DFT results

| Formula | Case | Functional | Remark | log10 of the unblocked reaction probability per gas-surface encounter at 300 °C (no blocking by the layer) |
|---|---|---|---|---|
| the reaction Mo(CH2CHCH2)Cp(CO)2* → Mo(CH2CHCH2)(CO)2* + (Cp)* on Mo(110) precovered with 1.1 (Cp) per nm² | 1.75 nm² cell | harmonic transition-state theory on RPBE//rev-vdW-DF2 | the saddle has no imaginary mode on a rigid slab; a lower path may have been missed; DFT didn't follow the whole path; may be too fast, as any rise to the separated fragments isn't counted | -7.6 |